First-principles data

When ordered Nb$_{0.5}$Ta$_{0.5}$VO$_4$ [Pmmm] is calculated with PBEsol, the N(E) within ~0.4 eV of E$_F$ is 0.531 states/eV per atom, the near-E$_F$ spin polarization is 67.96 % and the highest spin magnetic moment among all atomic sites is 1.593 μ_B.
We ran r2SCAN on HfVO$_4$ [P2$_1$] and found that its highest spin magnetic moment among all atomic sites is 1.015 μ_B.
When Co$_2$Ag$_2$AlSb [P3m1] is calculated with SevenNet-l3i5 (machine-learned potential), the ΔH$_f$ is -0.03 eV atom⁻¹.
We ran PBEsol on NiW [P4/mmm] (with the lattice vectors of NiFe) and found that its B$_0$ is 598 GPa.
We ran PBE+D3(BJ) on WS$_2$ [P6$_3$/mmc] (ε$_{biax}$ = +1.2% in the (0001) plane) and found that its unit-cell edge length a is 3.191 Å, its unit-cell edge length c is 12.08 Å, its ρ$_{calc}$ is 7.733 g/cm^3, its mean nearest-neighbor separation is 2.415 Å, its shortest S–neighbor distance in the first coordination shell is 2.415 Å and its maximum first-shell bond length around sulfur is 2.415 Å. In experiments on unstrained WS2 (P63/mmc), a = 3.158, c = 12.34 Å (single crystal, X-ray diffraction) and the density is 7.6 g/cm³.
We ran PET-OMAD-S (machine-learned potential) on In$_2$AlBAs$_4$ [Cm] and found that its θ$_D$ from the mean sound velocity is 295.2 K.
We ran LDA on VWO$_5$ [I4mm] and found that its mean atomic volume is 16.1 Å³ per atom.
We ran LDA on ordered W$_{0.25}$Mo$_{0.75}$N [P-6m2] (uniaxial [0001] strain of -1.5%) and found that its mean atomic volume is 9.7 Å³ per atom.